DFT results

| Compound | Space group | System | Theory | Remark | Result |
|---|---|---|---|---|---|
| Ni$_2$GeSi | P2$_1$/m | (010) slab, 3.4 Å film | GGA-PBEsol | doubtful: it includes the strain energy of another functional's geometry | surface formation energy 1.57 J m⁻² |
| HfTiNbN3 | Imm2 | (010) surface, 6.5 Å film | GGA-PBE | - | work function 2.60 eV |
| GaAlSb2 | P-4m2 | S substituting for Sb, 1 in 16 | GGA-PBE | - | lattice constant a 4.387 Å; c 6.206 Å; mean distance between the dopant and its 4 nearest neighbours 2.560 Å; relative change in volume per atom -0.892 % |
| Pb$_2$SSe | R$\bar{3}$m | antimony atom occupying a selenium lattice site (Sb$_{\mathrm{Se}}$), 1 in 7 | GGA-PBE | - | lattice constant a 4.330 Å; c 21.24 Å; mean distance between the dopant and its 6 nearest neighbours 3.111 Å; relative change in volume per atom 0.160 % |
| AlBN$_2$ | Pmn2$_1$ | - | PET-MAD-S 1.6+D3(BJ) (machine-learned potential) | - | volume per atom 7.9 A^3/atom |
| LaScGe$_2$Si$_2$ | P2 | - | PET-OMAD-S (machine-learned potential) | - | maximum zone-centre vibrational frequency of the computational cell 402.1 cm⁻¹ |
| HfZrTaSe$_6$ | - | neutral missing selenium atom (v$_{\mathrm{Se}}$) (next to 2 Ta and 1 Zr) in a sheet, 27-atom cell, from the pure elements | r²SCAN | - | formation enthalpy 2.58 eV |
| In2GaAlN4 | I-4 | neutral In-on-Al antisite, under +1.5% of biaxial strain in the (001) plane, 32-atom cell, from the pure elements | MACE-MPA-0 (machine-learned potential) | - | formation enthalpy 3.39 eV |